Computed values

r²SCAN on r²SCAN+rVV10 geometries predicts that an F atom (bonded to Zn and In of the surface) of reacted NF3 (split into NO (with O from the slab, on O), F (on In and Zn) and 2 × F (on Ga)) on bare amorphous InGaZnO4 (coverage 0.86 per nm²) (remark: one small patch, and a learned potential made the glass; other products may be lower) has a ground-state Bader charge of F of -0.74 e, a QTAIM charge of F in the presence of the core hole, including the hole's charge of -0.01 e and an adsorbate's uptake of Bader electrons in response to core ionisation (overstates the charge transfer) of 0.25.